Computed values

epsilon-Ti₂N / DFT (PBEsol) / D(E) averaged from about 0.2 eV below to about 0.2 eV above EF 0.483 states/eV per atom